DFT results

crystal  case  method  remark  log10(kd/s⁻¹) for desorption at 200 °C  log10(kd/s⁻¹) for desorption at 300 °C  log10(kd/s⁻¹) for desorption at 400 °C
Ni(CH2CHCH2)2 adsorbate on the Ni/Si-terminated NiSi(111) facet  -  detailed balance with unit sticking on rev-vdW-DF2  this method missed its lab check on binding energies  -15.1  -9.3  -5.3
Al(dmap)(CH3)2 adsorbed on Al-terminated θ-CuAl2(001)  dmap: 1-dimethylamino-2-propoxide  detailed balance with unit sticking on r2SCAN+rVV10//rev-vdW-DF2  the same calculation in rev-vdW-DF2 missed its lab check on binding energies  0.4  3.6  5.7
AlH2Cp adsorbed on Al/Rh-terminated RhAl(110)  -  detailed balance with unit sticking on optB88-vdW//rev-vdW-DF2  the same calculation in rev-vdW-DF2 missed its lab check on binding energies; some starts fell apart, so it may be short-lived  -12.8  -7.3  -3.4
Ni(CO)4 adsorbed on Al/Ni-terminated NiAl(110)  -  detailed balance with unit sticking on optB88-vdW//rev-vdW-DF2  the same calculation in rev-vdW-DF2 missed its lab check on binding energies  11.4  12.3  13.0